Computed values

DFT-r2SCAN gives CoPd6PtSi4 in P-62m a bulk modulus of 188 GPa.

r2SCAN+rVV10 predicts that LiBaAs in P-6m2 has a bulk modulus of 38 GPa.

DFT-r2SCAN predicts that V2MoO8 in C2/m has a bulk modulus of 169 GPa.

DFT-r2SCAN predicts that Mn5B3 in I4/mcm has a bulk modulus of 194 GPa.

DFT-r2SCAN predicts that dhcp Co in P63/mmc has a bulk modulus of 223 GPa. Measurements on Co (hexagonal, P63/mmc) find a bulk modulus of 190.1 GPa (single crystal, from elastic constants).

DFT-r2SCAN gives Ti2NbTc in Fm-3m a bulk modulus of 147 GPa.

DFT-r2SCAN predicts that GaRuO4 in Cmmm has a bulk modulus of 198 GPa.

r2SCAN+U predicts that BiNi2ScO6 in R3 has a bulk modulus of 171 GPa.

r2SCAN+U predicts that Li3Ni2Fe3O8 in P4332 has a bulk modulus of 155 GPa.

DFT-r2SCAN predicts that SrYMgZr2N5 in P3m1 has a bulk modulus of 162 GPa.

DFT-r2SCAN predicts that pre-perovskite PbTiO3 in I4/m has a bulk modulus of 68 GPa. In the lab, PbTiO3 (tetragonal perovskite, P4mm) shows a bulk modulus of 82.4 GPa (powder, 298 K, Birch-Murnaghan fit, K0' fixed at 4, diamond-anvil X-ray diffraction).

DFT-r2SCAN predicts that MoMn4C2 in P2_1 has a bulk modulus of 119 GPa.